PdMg2H4 (space group I-42m) by r²SCANh → net magnetization 0.00 μB per atom
Mn2KSbTe (space group I4mm) by r²SCAN+rVV10 → net magnetization 0.00 μB per atom
MnRb2I4 (space group P2_1/m) by r²SCAN+U (remark: the magnetic order is undecided) → net magnetization 0.00 μB per atom
RuV2B2 (space group P4/mbm) by r²SCAN → net magnetization 0.14 μB per atom
LiSi (space group P-43m) by r²SCAN+rVV10 → net magnetization 0.00 μB per atom
NiCoW2Si2 (space group P2_1/m) by r²SCAN → net magnetization 0.00 μB per atom
Ga2Ta6CN (space group Fm-3m) by r²SCAN → net magnetization 0.14 μB per atom
ErCl3 (space group Pnma) by r²SCAN (remark: 4f moments left out) → net magnetization 0.00 μB per atom
BiVO4 (space group P6422) by GGA-PBE → net magnetization 0.00 μB per atom
KMg4As3 (space group R-3m) by r²SCAN+rVV10 → net magnetization 0.00 μB per atom
HSi2O3Br (space group P1) by rev-vdW-DF2 → net magnetization 0.00 μB per atom
Ga2CuNi5 (space group R-3m) by r²SCAN → net magnetization 0.00 μB per atom
Rb2NiP2 (space group Cmcm) by r²SCAN → net magnetization 0.12 μB per atom
GaPO4 (space group C2) by r²SCAN → net magnetization 0.00 μB per atom
BeBCN3 (space group P2_1/m) by r²SCAN → net magnetization 0.00 μB per atom
LiLaCu2O4 (space group P42/mmc) by r²SCAN → net magnetization 0.00 μB per atom
La4SbO4I (space group Cmmm) by GGA-PBE → net magnetization 0.00 μB per atom
AlZnMn4Mo2 (space group R-3m) by r²SCAN → net magnetization 1.41 μB per atom
Ir2ThC (space group P6_222) by r²SCAN → net magnetization 0.00 μB per atom
CrPtCo3CuS8 (space group Cm) by r²SCAN → net magnetization 0.00 μB per atom
Bi2Ge3Te6 (space group R-3m) by r²SCAN+D4 → net magnetization 0.00 μB per atom
Ti2SbTe2 (space group P-3m1) by r²SCAN+rVV10 → net magnetization 0.00 μB per atom
FeCs3O3 (space group P6_3/m) by r²SCAN+rVV10 → net magnetization 0.71 μB per atom
Ti4CaO9 (space group P4/m) by r²SCAN → net magnetization 0.00 μB per atom
AlSrBO4 (space group Cc) by HSE → net magnetization 0.00 μB per atom
CoW3B3 (space group Cmcm) by r²SCAN → net magnetization 0.00 μB per atom
RhNiSr2O6 (space group C2/m) by r²SCAN+U → net magnetization 0.10 μB per atom
AuSr2NaO4 (space group P4/mmm) by r²SCAN → net magnetization 0.00 μB per atom
ZnZr3 (space group Pm-3m) by r²SCAN → net magnetization 0.00 μB per atom
HoTaO4 (space group C2/c) by HSE (remark: 4f moments left out) → net magnetization 0.00 μB per atom
ReF5 (space group I4/m) by r²SCAN+rVV10 → net magnetization 0.00 μB per atom
GeS (space group Cmcm) by GGA-PBE → net magnetization 0.00 μB per atom